rSCAN gives a neutral H vacancy in AlSnN2H [P-6m2] (30-atom cell) (remark: doubtful: the moment doesn't fit the electron count, so bands are partly filled on this k-mesh) a net spin moment of the cell of 0.690 μB and a largest spin moment on one atom of 0.025 μB.
r2SCAN predicts that In3Sb2P [I-4m2, No. 119] has a formation energy of -0.23 eV per atom.
PBE gives Nb4CN2(100) [I4/mmm, No. 139] (slab thickness = 8.9 Å) a mean distance to the nearest neighbour of 2.133 Å, a distance between the film's outermost nuclei of 7.032 Å and a shortest distance between two atoms of 2.082 Å.
rigid-ion Morse (force field) predicts that Ba4ZrTiSn2O12 [I4/mmm] has a volume of 13.9 Å³ per atom.